Formula, Case, Functional, Remark, Result
the reaction Al(CH3CH(CH2)CH3)3* → Al(CH3CH(CH2)CH3)2* + CH3CH(CH2)CH3* on Al-terminated θ-CuAl2(001) precovered with 1.6 dmap per nm², "1.83 nm² cell, dmap: 1-dimethylamino-2-propoxide", optB88-vdW//rev-vdW-DF2, "the same calculation in rev-vdW-DF2 missed its lab check on clean surfaces' barriers; the surface itself rearranges; the layer rearranges into a higher form than its reference, and a lower one may exist", energy of the transition state relative to the gas-phase reactant -1.03 eV
MoO2Cl2* → MoOCl2* + O* on Mo(321) precovered with 10.8 H/nm², A = 1.11 nm², r2SCAN+rVV10//rev-vdW-DF2, "the same calculation in rev-vdW-DF2 missed its lab check on clean surfaces' barriers; the layer rearranges into a higher form than its reference, and a lower one may exist", "energy of the transition state relative to the gas-phase reactant -4.53 eV; energy of the transition state less that on the clean surface, both relative to the gas 2.04 eV"
Al(iPr-amd)I2* → AlI2* + iPr-amd* on Al/Co-terminated CoAl(110), "iPr-amd: N,N'-diisopropylacetamidinate", optB88-vdW//rev-vdW-DF2, "the same calculation in rev-vdW-DF2 missed its lab check; only an estimate, as no saddle converged; further bonds break past the saddle", energy of the transition state relative to the gas-phase reactant 0.04 eV
*SiCl2I2 → *SiCl2I + *I on C54-TiSi2(111) (Si-terminated), -, RPBE//rev-vdW-DF2, -, energy of the transition state relative to the gas-phase reactant 0.65 eV
elementary step BH2N(C(CH3)(NCH3))(CH3)* → BH2* + Me-amd* on the (111) surface of copper, "Me-amd: N,N'-dimethylacetamidinate", RPBE//rev-vdW-DF2, -, energy of the transition state relative to the gas-phase reactant 1.53 eV
the reaction PF3* → PF2* + F* on Al-terminated RuAl(100), -, r2SCAN+rVV10//rev-vdW-DF2, the same calculation in rev-vdW-DF2 missed its lab check; the saddle has no imaginary mode on a rigid slab, energy of the transition state relative to the gas-phase reactant -1.62 eV
the reaction CO2* → CO* + O* on Si-terminated tetragonal MoSi2(112) precovered with 7.3 O per nm², 1.24 nm² cell, optB88-vdW//rev-vdW-DF2, "the same calculation in rev-vdW-DF2 missed its lab check on clean surfaces' barriers; the layer has a lower arrangement that the search missed; the surface itself rearranges; counts from the reactant's rearranged layer; the top may be too high, as its layer is in a higher form than the reactant's; may include a further rebuilding of the surface; any barrier to entering the layer is left out; only an estimate, as no saddle converged", energy of the transition state relative to the gas-phase reactant -0.93 eV
N2H4* → 2 NH2* on acac-precovered Rh(111) (1.9 acac/nm²), "1.57 nm² cell, acac: acetylacetonate", RPBE//rev-vdW-DF2, any barrier to entering the layer is left out, energy of the transition state relative to the gas-phase reactant -0.06 eV